| crystal | symmetry | case | functional | remark | formation energy [eV/atom] |
|---|---|---|---|---|---|
| Al2Ga2P3As | P3m1 | - | r²SCAN | - | -0.59 |
| AgFGeSe | #129 | - | GGA-PBEsol | - | -0.73 |
| Al$_2$IrNi$_3$Ru$_6$ | #156 | - | HSE | doubtful: it includes the strain energy of another functional's geometry | 0.03 |
| AlAuNiPd$_3$ | #187 | - | PET-OMat-S (machine-learned potential) | - | -0.27 |
| As$_2$Cs$_2$Pt | #63 | - | DFT-LDA | doubtful: it includes the strain energy of another functional's geometry | -0.51 |
| Ni$_4$SbSn$_3$ | #12 | - | SevenNet-l3i5 (machine-learned potential) | - | -0.26 |
| ordered Sc$_2$S$_{0.5}$Se$_{2.5}$ | #12 | - | r²SCAN | - | -1.93 |
| CsHgLiTe$_2$ | #119 | - | r²SCAN | - | -0.93 |
| Al$_2$B$_6$Zn | #191 | P6/mmm ordering, 42% unlike pairs | DFT-LDA | doubtful: it includes the strain energy of another functional's geometry | 0.04 |
| SrOsF6 | R-3 | - | HSE | - | -2.66 |
| Cu$_2$LiMg$_3$ | #123 | - | PBEsol+D3(BJ) | doubtful: it includes the strain energy of another functional's geometry | -0.05 |
| double perovskite AlO$_6$Sr$_2$Ta | #225 | - | GGA-PBEsol | - | -3.20 |
| CaMgO4 | R-3 | P-1 order with 50% unlike pairs | r²SCAN | - | -1.98 |
| NiSi$_2$Zr$_2$ | #71 | - | DFT-LDA | doubtful: it includes the strain energy of another functional's geometry | -0.96 |
| AsMn$_2$Na$_3$O$_6$ | #12 | - | HSE | - | -1.75 |
| Ag$_3$CoSn$_4$ | #164 | - | r²SCAN | - | 0.12 |